We ran scalar-relativistic r²SCAN on a two-atom system of uncharged Fe and Co in free space (lowest electronic state found) and found that its highest occupied orbital energy (1.2 Å apart) is -3.82 eV, its highest occupied orbital energy (1.3 Å apart) is -3.08 eV, its highest occupied orbital energy (1.4 Å apart) is -3.85 eV, its highest occupied orbital energy (1.5 Å apart) is -3.81 eV, its highest occupied orbital energy (1.6 Å apart) is -3.91 eV and its highest occupied orbital energy (1.8 Å apart) is -3.25 eV.

When a pair of neutral W atoms in vacuum (lowest electronic state found) is calculated with scalar-relativistic r²SCAN, the highest occupied orbital energy (1 Å apart) is -3.53 eV, the highest occupied orbital energy (1.1 Å apart) is -3.60 eV, the highest occupied orbital energy (1.2 Å apart) is -3.69 eV, the highest occupied orbital energy (1.3 Å apart) is -3.83 eV, the highest occupied orbital energy (1.4 Å apart) is -4.00 eV and the highest occupied orbital energy (1.5 Å apart) is -4.20 eV.

When an isolated pair of neutral As and Hg atoms (lowest electronic state found) is calculated with scalar-relativistic r²SCAN, the highest occupied orbital energy (0.35 Å apart) is -3.57 eV, the highest occupied orbital energy (0.4 Å apart) is -4.62 eV, the highest occupied orbital energy (0.45 Å apart) is -3.56 eV, the highest occupied orbital energy (0.5 Å apart) is -3.16 eV, the highest occupied orbital energy (0.6 Å apart) is -2.59 eV and the highest occupied orbital energy (0.7 Å apart) is -2.40 eV.

When a two-atom system of uncharged Cd and Tl in free space (lowest electronic state found) is calculated with scalar-relativistic r²SCAN, the highest occupied orbital energy (2.6 Å apart) is -3.37 eV and the highest occupied orbital energy (2.8 Å apart) is -3.25 eV.

When a two-atom system of uncharged O and Mg in free space (lowest electronic state found) is calculated with scalar-relativistic r²SCAN, the highest occupied orbital energy (1.3 Å apart) is -5.19 eV, the highest occupied orbital energy (1.4 Å apart) is -5.42 eV and the highest occupied orbital energy (1.5 Å apart) is -5.62 eV.

We ran scalar-relativistic r²SCAN on a two-atom system of uncharged He and Ir in free space (lowest electronic state found) and found that its highest occupied orbital energy (0.35 Å apart) is -6.56 eV, its highest occupied orbital energy (0.4 Å apart) is -6.59 eV, its highest occupied orbital energy (0.45 Å apart) is -6.60 eV, its highest occupied orbital energy (0.5 Å apart) is -6.61 eV, its highest occupied orbital energy (0.6 Å apart) is -6.38 eV and its highest occupied orbital energy (0.7 Å apart) is -6.14 eV.

When a two-atom system of uncharged Zr and Ba in free space (lowest electronic state found) is calculated with scalar-relativistic r²SCAN, the highest occupied orbital energy (0.35 Å apart) is -4.82 eV, the highest occupied orbital energy (0.4 Å apart) is -4.41 eV, the highest occupied orbital energy (0.45 Å apart) is -3.63 eV, the highest occupied orbital energy (0.5 Å apart) is -3.97 eV, the highest occupied orbital energy (0.6 Å apart) is -3.23 eV and the highest occupied orbital energy (0.7 Å apart) is -3.20 eV.

We ran scalar-relativistic r²SCAN on an isolated pair of neutral Ru and Bi atoms (lowest electronic state found) and found that its highest occupied orbital energy (1.5 Å apart) is -4.14 eV, its highest occupied orbital energy (1.6 Å apart) is -4.31 eV, its highest occupied orbital energy (1.8 Å apart) is -4.42 eV, its highest occupied orbital energy (2 Å apart) is -4.33 eV, its highest occupied orbital energy (2.2 Å apart) is -4.28 eV and its highest occupied orbital energy (2.4 Å apart) is -4.29 eV.

We ran scalar-relativistic r²SCAN on a two-atom system of uncharged Sn and Ba in free space (lowest electronic state found) and found that its highest occupied orbital energy (2.4 Å apart) is -2.98 eV, its highest occupied orbital energy (2.6 Å apart) is -2.91 eV and its highest occupied orbital energy (2.8 Å apart) is -2.67 eV.

We ran scalar-relativistic r²SCAN on a two-atom system of uncharged Si and Cr in free space (lowest electronic state found) and found that its highest occupied orbital energy (0.15 Å apart) is -8.08 eV, its highest occupied orbital energy (0.2 Å apart) is -6.73 eV, its highest occupied orbital energy (0.25 Å apart) is -5.74 eV, its highest occupied orbital energy (0.3 Å apart) is -4.80 eV, its highest occupied orbital energy (0.35 Å apart) is -4.51 eV and its highest occupied orbital energy (0.4 Å apart) is -5.09 eV.

We ran scalar-relativistic r²SCAN on an isolated pair of neutral S and Pb atoms (lowest electronic state found) and found that its highest occupied orbital energy (1.3 Å apart) is -4.35 eV, its highest occupied orbital energy (1.4 Å apart) is -4.63 eV, its highest occupied orbital energy (1.5 Å apart) is -4.94 eV, its highest occupied orbital energy (1.6 Å apart) is -5.26 eV, its highest occupied orbital energy (1.8 Å apart) is -5.86 eV and its highest occupied orbital energy (2 Å apart) is -6.28 eV.

We ran scalar-relativistic r²SCAN on a two-atom system of uncharged Co and I in free space (lowest electronic state found) and found that its highest occupied orbital energy (0.3 Å apart) is -3.29 eV, its highest occupied orbital energy (0.35 Å apart) is -3.79 eV, its highest occupied orbital energy (0.4 Å apart) is -4.37 eV, its highest occupied orbital energy (0.45 Å apart) is -7.07 eV, its highest occupied orbital energy (0.5 Å apart) is -7.18 eV and its highest occupied orbital energy (0.6 Å apart) is -6.96 eV.